Calculated properties

[r²SCAN] silicon carbide [No. 186], Si-site Mo at the Si-core 90° partial (Shockley type, basal plane), 4H polytype, Burgers vector 1/3⟨1-100⟩, line along ⟨11-20⟩, glide plane (0001), core structure: glide set, with the single-period reconstruction, one defect per 12.3 Å of line (remark: this method missed its lab check in Si): Eb to the dislocation (Eb > 0 attractive), EF − E_VBM = 0.51 eV = 1.29 eV, Eb to the dislocation (Eb > 0 attractive), EF − E_VBM = 2.07 eV = 1.34 eV
[RPBE on PBEsol geometries] Zr [P63/mmc], Mo on Zr's site at the prismatic ⟨a⟩ edge dislocation, Burgers vector 1/3⟨11-20⟩, line along [0001], glide plane (1-100), one defect per 10.2 Å of line (remark: the same calculation in r2SCAN missed its lab check in other metals): binding energy to the dislocation (positive = attractive) = 1.10 eV
[r²SCAN] Si [Fd-3m], interstitial Mn at the Lomer edge dislocation, Burgers vector 1/2⟨110⟩, line along ⟨110⟩, glide plane (001), core structure: 5/7 ring, one defect per 15.4 Å of line (remark: this method missed its lab check; may be much too strong, as the cell's other dislocations add to the shear; the crystal between the cell's cores is strongly sheared): defect–dislocation binding energy at midgap EF, q = 0 at the core and q = +1 in the bulk, positive for attraction = 0.58 eV, binding energy to the dislocation in charge state +1 (positive = attractive) = 0.47 eV, binding energy to the dislocation in charge state 0 (positive = attractive) = 0.67 eV
[HSE06 on r²SCAN geometries] CdTe [F-43m], interstitial Na at the perfect screw dislocation, Burgers vector 1/2⟨110⟩, line along ⟨110⟩, core structure: shuffle set, in the middle of a six-membered ring, one defect per 18.5 Å of line (remark: the same calculation in r2SCAN missed its lab check in Si; the core shifts or is rebuilt, so it depends on the defects' spacing): Eb to the dislocation (Eb > 0 attractive), EF − E_VBM = 0.12 eV = 0.99 eV, Eb to the dislocation (Eb > 0 attractive), EF − E_VBM = 1.41 eV = 0.27 eV
[dielectric-dependent r²SCAN hybrid on r²SCAN geometries] boron arsenide [No. 216], Be interstitial at the As-core 30° Shockley partial dislocation, Burgers vector 1/6⟨112⟩, line along ⟨110⟩, glide plane (111), core structure: glide set, with its core atoms paired along the line, one defect per 13.5 Å of line (remark: the same calculation in r2SCAN missed its lab check in Si): defect–dislocation binding energy at midgap EF, q = 0 at the core and q = +2 in the bulk, positive for attraction = 2.33 eV
[HSE06 on r²SCAN geometries] aluminum antimonide [No. 216], Zn substituting for Al at the Al core of a 30° Shockley partial, Burgers vector 1/6⟨112⟩, line along ⟨110⟩, glide plane (111), core structure: glide set, with its core atoms paired along the line, one defect per 17.5 Å of line (remark: the same calculation in r2SCAN missed its lab check in Si; only the best place tried, as it's hardly bound or is repelled; includes the potential of a charged line, which depends on the cell): binding energy to the dislocation in charge state -1 (positive = attractive) = -0.02 eV
[r²SCAN] carbon [No. 227], Lomer edge dislocation with an Li interstitial, Burgers vector 1/2⟨110⟩, line along ⟨110⟩, glide plane (001), core structure: 5/7 ring, one defect per 10.1 Å of line (remark: this method missed its lab check in Si; the crystal between the cell's cores is strongly sheared): Eb to the dislocation (Eb > 0 attractive), EF − E_VBM = 0.05 eV = 3.40 eV, Eb to the dislocation (Eb > 0 attractive), EF − E_VBM = 3.5 eV = 6.06 eV
[r²SCAN] GaAs [F-43m], interstitial O at the As core of the Lomer edge dislocation, Burgers vector 1/2⟨110⟩, line along ⟨110⟩, glide plane (001), core structure: 5/7 ring, one defect per 16.0 Å of line (remark: this method missed its lab check in Si; may be much too strong, as the cell's other dislocations add to the shear; the clean dislocation would itself be charged; includes the potential of a charged line, which depends on the cell; the crystal between the cell's cores is strongly sheared): binding energy of the defect to the dislocation, positive for attraction, Fermi level 47% of the way from VBM to CBM, charge state -2 at the core vs 0 in the bulk = 1.73 eV
[r²SCAN] germanium [No. 227], Ni interstitial at the 90° Shockley partial dislocation, Burgers vector 1/6⟨112⟩, line along ⟨110⟩, glide plane (111), core structure: glide set, with the double-period reconstruction, one defect per 16.1 Å of line (remark: this method missed its lab check in Si): binding energy to the dislocation in charge state 0 (positive = attractive) = 0.67 eV
[RPBE on PBEsol geometries] Au [Fm-3m], Hf on Au's site at the 1/2⟨110⟩ 60° dislocation, Burgers vector 1/2⟨110⟩, line along ⟨110⟩, glide plane (111), one defect per 8.7 Å of line (remark: the same calculation in r2SCAN missed its lab check in other metals; only the best place tried, as it's hardly bound or is repelled): binding energy to the dislocation (positive = attractive) = -0.05 eV
[r²SCAN] InP [F-43m], Ge on In's site at the In core of the 30° Shockley partial, Burgers vector 1/6⟨112⟩, line along ⟨110⟩, glide plane (111), core structure: glide set, with its core atoms paired along the line, one defect per 16.7 Å of line (remark: this method missed its lab check in Si; includes the potential of a charged line, which depends on the cell): Eb to the dislocation (Eb > 0 attractive), EF − E_VBM = 0.56 eV = 0.93 eV, Eb to the dislocation (Eb > 0 attractive), EF − E_VBM = 1.01 eV = 0.93 eV
[dielectric-dependent r²SCAN hybrid on r²SCAN geometries] AlN [P63mc], interstitial Li at the threading screw (c-type) dislocation, Burgers vector [0001], line along [0001], lowest core structure found, one defect per 10.0 Å of line (remark: the same calculation in r2SCAN missed its lab check in Si; the core shifts or is rebuilt, so it depends on the defects' spacing): binding energy to the dislocation in charge state +1 (positive = attractive) = 2.94 eV
[r²SCAN on PBEsol geometries] niobium [No. 229], Ti_Nb at the 1/2⟨111⟩ screw dislocation, Burgers vector 1/2⟨111⟩, line along ⟨111⟩, one defect per 8.5 Å of line (remark: this method missed its lab check in other metals): binding energy to the dislocation (positive = attractive) = 0.12 eV
[GGA-PBEsol] Pt [Fm-3m], Re on Pt's site at the 1/2⟨110⟩ 60° dislocation, Burgers vector 1/2⟨110⟩, line along ⟨110⟩, glide plane (111), one defect per 8.3 Å of line (remark: the same calculation in r2SCAN missed its lab check in other metals; only the best place tried, as it's hardly bound or is repelled): binding energy to the dislocation (positive = attractive) = -0.02 eV
[HSE06 on r²SCAN geometries] gallium phosphide [No. 216], silicon on the gallium sublattice at the Ga-core Lomer dislocation, Burgers vector 1/2⟨110⟩, line along ⟨110⟩, glide plane (001), core structure: 5/7 ring, one defect per 15.4 Å of line (remark: the same calculation in r2SCAN missed its lab check in Si; includes the potential of a charged line, which depends on the cell; the crystal between the cell's cores is strongly sheared): Eb to the dislocation (Eb > 0 attractive), EF − E_VBM = 0.5 eV = 1.19 eV, Eb to the dislocation (Eb > 0 attractive), EF − E_VBM = 1.59 eV = 1.19 eV
[r²SCAN] gallium nitride [No. 186], cadmium on the gallium sublattice at a threading edge dislocation with b = 1/3⟨11-20⟩, Burgers vector 1/3⟨11-20⟩, line along [0001], glide plane (1-100), core structure: 5/7 ring, one defect per 10.4 Å of line (remark: this method missed its lab check in Si): binding energy of the defect to the dislocation, positive for attraction, Fermi level 51% of the way from VBM to CBM, charge state 0 at the core vs -1 in the bulk = 1.47 eV, binding energy to the dislocation in charge state 0 (positive = attractive) = 2.47 eV, binding energy to the dislocation in charge state -1 (positive = attractive) = 1.40 eV
[dielectric-dependent r²SCAN hybrid on r²SCAN geometries] aluminum arsenide [No. 216], substitutional B on the Al site at the Al core of the undissociated 60° dislocation, Burgers vector 1/2⟨110⟩, line along ⟨110⟩, glide plane (111), core structure: glide set, with a 5/7 ring and a single period, one defect per 16.1 Å of line (remark: the same calculation in r2SCAN missed its lab check in Si): binding energy to the dislocation in charge state 0 (positive = attractive) = 1.07 eV
[HSE06 on r²SCAN geometries] zinc oxide [No. 186], Zn vacancy at the a-type threading edge dislocation, Burgers vector 1/3⟨11-20⟩, line along [0001], glide plane (1-100), core structure: 8 ring, one defect per 10.4 Å of line (remark: the same calculation in r2SCAN missed its lab check in Si; the core shifts or is rebuilt, so it depends on the defects' spacing): Eb to the dislocation (Eb > 0 attractive), EF − E_VBM = 0.21 eV = 2.71 eV, Eb to the dislocation (Eb > 0 attractive), EF − E_VBM = 2.45 eV = 2.18 eV
[RPBE] cobalt [No. 194], Rh_Co at a basal <a>-type edge dislocation, Burgers vector 1/3⟨11-20⟩, line along ⟨1-100⟩, glide plane (0001), one defect per 8.7 Å of line (remark: the same calculation in r2SCAN missed its lab check in other metals): binding energy to the dislocation (positive = attractive) = 0.21 eV
[GGA-PBEsol] aluminum [No. 225], Ti_Al at the 60° 1/2⟨110⟩ dislocation, Burgers vector 1/2⟨110⟩, line along ⟨110⟩, glide plane (111), one defect per 8.5 Å of line (remark: the same calculation in r2SCAN missed its lab check; only the best place tried, as it's hardly bound or is repelled): binding energy to the dislocation (positive = attractive) = 0.00 eV
[HSE06 on r²SCAN geometries] ZnS [F-43m], interstitial Ag at the perfect screw dislocation, Burgers vector 1/2⟨110⟩, line along ⟨110⟩, core structure: shuffle set, in the middle of a six-membered ring, one defect per 15.2 Å of line (remark: the same calculation in r2SCAN missed its lab check in Si; the core shifts or is rebuilt, so it depends on the defects' spacing): Eb to the dislocation (Eb > 0 attractive), EF − E_VBM = 0.13 eV = 1.14 eV, Eb to the dislocation (Eb > 0 attractive), EF − E_VBM = 3.19 eV = 2.24 eV
[dielectric-dependent r²SCAN hybrid on r²SCAN geometries] BN [F-43m], V on B's site at the perfect screw dislocation, Burgers vector 1/2⟨110⟩, line along ⟨110⟩, lowest core structure found, one defect per 10.2 Å of line (remark: the same calculation in r2SCAN missed its lab check in Si): binding energy to the dislocation in charge state 0 (positive = attractive) = 2.06 eV
[HSE06 on r²SCAN geometries] gallium antimonide [No. 216], O_Sb substitutional defect at a 30° Shockley partial with Ga core, Burgers vector 1/6⟨112⟩, line along ⟨110⟩, glide plane (111), core structure: glide set, with its core atoms paired along the line, one defect per 17.3 Å of line (remark: the same calculation in r2SCAN missed its lab check in Si; includes the potential of a charged line, which depends on the cell; an electronic state is unsure): defect–dislocation binding energy at midgap EF, q = +1 at the core and q = -1 in the bulk, positive for attraction = 1.08 eV, binding energy to the dislocation in charge state +1 (positive = attractive) = 1.09 eV, binding energy to the dislocation in charge state -1 (positive = attractive) = 0.69 eV